O6PbSrTi2 (P4/mmm, #123), biaxial ε_∥ = -2%, (001) plane by MACE-MPA-0+D3(BJ) (machine-learned potential) -> energy relative to the unstrained cell 11.44 meV/atom, mean in-plane stress, positive in tension -7.854 GPa
Ga2NP (P-4m2), -1.2% uniaxial strain along [100] by optB88-vdW -> energy relative to the unstrained cell 1.353 meV/atom, uniaxial stress, positive in tension -2.228 GPa
Au2Pb (Fd-3m, #227), biaxial ε_∥ = +3.6%, (110) plane by SevenNet-0 (machine-learned potential) -> energy relative to the unstrained cell 10.90 meV/atom, mean in-plane stress, positive in tension 2.172 GPa
NaLiBa2As2 (P-62m), +3% biaxial strain in the (10-10) plane, other dimensions held by CHGNet 0.3.0 (machine-learned potential) -> energy relative to the unstrained cell 8.336 meV/atom, mean in-plane stress, positive in tension 1.400 GPa